Calculated properties

[DFT (r2SCAN)] iron nickel germanide Fe5Ni6Ge (Immm, #71): E_form = -0.12 eV per atom